perovskite-type Rh3YB (Pm-3m)
functional: r²SCAN+rVV10
remark: the magnetic order is undecided
site magnetic moment (max.): 0.18 μ_B
spontaneous magnetization: 0.08 T
magnitude of the spin polarization at the Fermi level: 4 %
magnetic energy difference ΔE = E_other − E_FM (lowest-energy other order): 2 meV per magnetic atom

Co2SmGe2 (I4/mmm)
functional: r²SCAN
remark: 4f moments left out
site magnetic moment (max.): 1.02 μ_B
spontaneous magnetization: 0.00 T
magnitude of the spin polarization at the Fermi level: 0.0 %
magnetic energy difference ΔE = E_other − E_FM (lowest-energy other order): -48 meV per magnetic atom

NpAsS (P2_1/m)
functional: r²SCAN
remark: the magnetic order is undecided
site magnetic moment (max.): 3.63 μ_B
spontaneous magnetization: 0.70 T
magnitude of the spin polarization at the Fermi level: 53 %
magnetic energy difference ΔE = E_other − E_FM (lowest-energy other order): 3 meV per magnetic atom

DyTi2Ga4 (I4/mmm)
functional: r²SCAN
remark: 4f moments left out
site magnetic moment (max.): 0.71 μ_B
spontaneous magnetization: 0.00 T
magnitude of the spin polarization at the Fermi level: 0.0 %
magnetic energy difference ΔE = E_other − E_FM (lowest-energy other order): -11 meV per magnetic atom